{"compound": "AlSr₃N₃", "space_group": "Cmce, #64", "method": "r²SCAN+rVV10", "crystallographic density Dx [g/cm³]": 4.77, "formation energy ΔEcp relative to the most competing phases [meV per atom]": 58, "crystal binding energy relative to isolated atoms [eV per atom]": 4.44}
{"compound": "Ti₅N₆", "space_group": "C2/m, #12", "method": "r²SCAN", "crystallographic density Dx [g/cm³]": 4.86, "crystal binding energy relative to isolated atoms [eV per atom]": 6.53, "DOS at the Fermi level [per eV per atom]": 0.294}
{"compound": "ZrMgSb₂", "space_group": "R3̄m, #166", "method": "r²SCAN+rVV10", "crystallographic density Dx [g/cm³]": 5.84, "formation energy ΔEcp relative to the most competing phases [meV per atom]": 111, "crystal binding energy relative to isolated atoms [eV per atom]": 3.87, "DOS at the Fermi level [per eV per atom]": 0.27}
{"compound": "β-CuPd", "method": "r²SCAN", "crystallographic density Dx [g/cm³]": 10.67, "crystal binding energy relative to isolated atoms [eV per atom]": 4.12, "DOS at the Fermi level [per eV per atom]": 0.554}